First-principles data

[vdW-DF3-opt2] rock-salt SnTe (Fm-3m): formation energy = -0.30 eV/atom [measured: formation enthalpy = -60.7 kJ/mol (298 K)]
[DFT (r2SCAN)] monoclinic NbNa3O4 (C2/m): formation energy = -2.36 eV/atom
[a fit to the RPA's screening (on r²SCAN's bands)] ZnGaSe2 (P3m1): inverse range of the screening = 1.20 Å⁻¹
[r²SCAN with independent particles and HSE06's gap] Ba3Nb6Si4O26 (P-62m): electronic permittivity by independent particles = 4.02, Abbe number = 22.2, spread of the onset of absorption between polarisations = 0.33 eV, absorption coefficient at 589 nm = 0.00 per μm